DFT results

We ran r²SCAN+U on CuCo₃O₄ in C2/m and found that its density is 6.49 g/cm³ and its energy above competing phases is 36 meV/atom.
We ran r²SCAN+U on Sr₃VO₅ in P4/nbm and found that its density is 5.11 g/cm³ and its energy above competing phases is 14 meV/atom.
We ran r2SCAN on ordered Sr₀.₅Ca₀.₅S in Fd3̄m and found that its density is 3.15 g/cm³, its energy above competing phases is 13 meV/atom and its cohesive energy is 4.90 eV/atom.
When Mg₂ScN₂H in R3m is calculated with r2SCAN, the density is 2.93 g/cm³, the energy above competing phases is 57 meV/atom and the cohesive energy is 4.39 eV/atom.
We ran r2SCAN on CuHfO₃ in P1̄ and found that its density is 7.46 g/cm³, its energy above competing phases is 149 meV/atom and its cohesive energy is 6.20 eV/atom.
When FeTaNb2O6F6 in R-3 is calculated with r²SCAN+U+rVV10, the density is 4.85 g/cm³.
When NiPd5B in Cm is calculated with r2SCAN, the density is 10.55 g/cm³, the energy above competing phases is 68 meV/atom, the cohesive energy is 4.60 eV/atom and the states at Fermi level is 0.49 per eV per atom.
When Cu₃Ga₂P₄ in R3m is calculated with r²SCAN+rVV10, the density is 4.96 g/cm³, the energy above competing phases is 63 meV/atom, the cohesive energy is 3.86 eV/atom and the states at Fermi level is 0.30 per eV per atom.
We ran r²SCAN+U on Ni₂Sc₂O₅ in C2 and found that its density is 4.85 g/cm³ and its energy above competing phases is 126 meV/atom.
We ran r2SCAN on ScSnNbO₆ in Pbca and found that its density is 5.21 g/cm³ and its cohesive energy is 6.23 eV/atom.
We ran r2SCAN on GeIr₂O₆ in Pnnm and found that its density is 9.93 g/cm³, its energy above competing phases is 65 meV/atom, its cohesive energy is 5.08 eV/atom and its states at Fermi level is 0.25 per eV per atom.
Experimentally, Bi2O3 (monoclinic, P21/c) has a cohesive energy of 3.573 eV per atom (0 K). Experimentally, Bi2O3 (α (bismite), P21/c) has a density of 9.371 g/cm³ (X-ray). When Bi₂O₃ in P3̄m1 is calculated with r2SCAN, the density is 10.10 g/cm³, the energy above competing phases is 104 meV/atom and the cohesive energy is 3.80 eV/atom.
We ran r²SCAN+rVV10 on Hf₃MoAs₆ in P4/nmm and found that its density is 9.87 g/cm³, its energy above competing phases is 129 meV/atom, its cohesive energy is 5.14 eV/atom and its states at Fermi level is 0.44 per eV per atom.
When GaS₂ in P4̄m2 is calculated with r²SCAN+rVV10, the density is 3.00 g/cm³, the energy above competing phases is 273 meV/atom and the cohesive energy is 3.47 eV/atom.
We ran r²SCAN+U on V(OH)₂ in P3̄m1 and found that its density is 3.37 g/cm³ and its energy above competing phases is 76 meV/atom.
We ran r2SCAN on Mg₃Ta₂N₄ in Cm and found that its density is 7.86 g/cm³, its energy above competing phases is 45 meV/atom, its cohesive energy is 5.63 eV/atom and its states at Fermi level is 0.20 per eV per atom.
We ran r²SCAN+rVV10 on SrMoAs₂ in I4̄2d (spin-restricted) and found that its density is 5.44 g/cm³, its cohesive energy is 3.84 eV/atom and its states at Fermi level is 1.165 per eV per atom.
When LaRhSiO₅ in P2₁2₁2₁ (spin-restricted) is calculated with r2SCAN, the density is 6.06 g/cm³ and the cohesive energy is 6.14 eV/atom.
We ran r2SCAN on Y₂BeO₄ in I4/mmm and found that its density is 5.75 g/cm³, its energy above competing phases is 164 meV/atom and its cohesive energy is 6.80 eV/atom.
We ran r²SCAN+rVV10 on AuO in P21/c (no spin) and found that its density is 12.30 g/cm³ and its cohesive energy is 3.45 eV/atom.
Experimentally, InSb (cubic, F-43m) has a density of 5.78 g/cm³. Experimentally, InSb (zincblende, F-43m) has a cohesive energy of 2.8 eV per atom. We ran r²SCAN+rVV10 on InSb in Pmma and found that its density is 5.54 g/cm³, its cohesive energy is 2.78 eV/atom and its states at Fermi level is 0.073 per eV per atom.
When La₅PbSi₂O in I4/mcm is calculated with r2SCAN, the density is 6.25 g/cm³, the energy above competing phases is -28 meV/atom, the cohesive energy is 5.19 eV/atom and the states at Fermi level is 0.56 per eV per atom.
We ran r2SCAN on Sc₂InN₂ in P6₃/mmc and found that its density is 5.56 g/cm³, its energy above competing phases is 377 meV/atom, its cohesive energy is 5.37 eV/atom and its states at Fermi level is 0.38 per eV per atom.
We ran r²SCAN+rVV10 on BiMoO₃ in P2₁/c and found that its density is 8.09 g/cm³, its energy above competing phases is 58 meV/atom, its cohesive energy is 5.14 eV/atom and its states at Fermi level is 0.30 per eV per atom.
We ran r²SCAN+rVV10 on K₁₆LiV₈Mn₇H₄₈ in P3̄m1 and found that its density is 2.40 g/cm³, its energy above competing phases is 12 meV/atom, its cohesive energy is 2.67 eV/atom and its states at Fermi level is 0.02 per eV per atom.
When MgTa₂Mn in P4/mmm (spin-restricted) is calculated with r2SCAN, the density is 10.83 g/cm³, the cohesive energy is 5.10 eV/atom and the states at Fermi level is 0.774 per eV per atom.
When RuWO6 in P21/c is calculated with r²SCAN+rVV10, the density is 6.63 g/cm³, the energy above competing phases is 115 meV/atom, the cohesive energy is 5.55 eV/atom and the states at Fermi level is 0.44 per eV per atom.
We ran r2SCAN on CrHf₃N₅ in C2/m and found that its density is 10.83 g/cm³, its energy above competing phases is 11 meV/atom and its cohesive energy is 6.81 eV/atom.
When Sn₂₉Si₅ in F4̄3m is calculated with r2SCAN, the density is 4.67 g/cm³ and the cohesive energy is 3.37 eV/atom.
We ran r²SCAN+rVV10 on ScIn₃S₆ in R32 and found that its density is 4.43 g/cm³, its energy above competing phases is 18 meV/atom and its cohesive energy is 4.18 eV/atom.
We ran r2SCAN on Cu₃Si₃B₂ in P1 (spin-restricted) and found that its density is 4.80 g/cm³, its cohesive energy is 4.70 eV/atom and its states at Fermi level is 0.141 per eV per atom.
We ran r2SCAN on Hf₂GeO₂ in Cmcm and found that its density is 10.98 g/cm³, its energy above competing phases is 83 meV/atom, its cohesive energy is 6.93 eV/atom and its states at Fermi level is 0.10 per eV per atom.